DFT results

| formula | symmetry | method | computed E_gap [eV] |
|---|---|---|---|
| manganese molybdenum oxide (Mn₂MoO₆) | Pbcn, no. 60 | r²SCAN+U | 0.30 |